Computed values

compound  case  functional  remark  result
gas-phase reaction CH2CCHCHCHCCH → CHCCHCCHCCH + H2  -  RPBE//PBE0-D3(BJ)  the same calculation in ωB97M-V missed its lab check on main-group barriers  activation enthalpy ΔH‡ at 298 K, one step 332.7 kJ mol⁻¹
thermal TiSi2 ALD on Si-terminated C49-TiSi2(021) (a < c < b) using TiF4/Si2H6 cycles  doses: 10 Pa for 2 s then 100 Pa for 10 s, with 5 s purges  a mean-field microkinetic model on RPBE//rev-vdW-DF2 (worse than guessing on published processes)  this model missed its lab check; some by-products' volatility is assumed; no growth of TiSi2; that may be false, as this functional puts deposition too far uphill; not yet steady  net Si atom uptake per ALD cycle at 400 °C 0.00 atoms/nm²; net Ti atom uptake per ALD cycle at 400 °C 0.00 atoms/nm²